HSE06 on r²SCAN+rVV10 geometries predicts that the polar Pca2₁ phase of Hf₀.₅Zr₀.₅O₂ with 6.25 cat.% La and compensating vacancies on 1.56% of O sites (0% biaxial strain relative to the polar phase's (001) plane, lowest-energy orientation for this phase, one Hf₁₅Zr₁₅La₂O₆₃ SQS cell) (remark: not checked against measurements) has a highest filled level relative to the polar Pca21 film's (aligned at the anions) of 0.00 eV and a lowest empty level relative to the polar Pca21 film's (aligned at the anions) of 0.00 eV.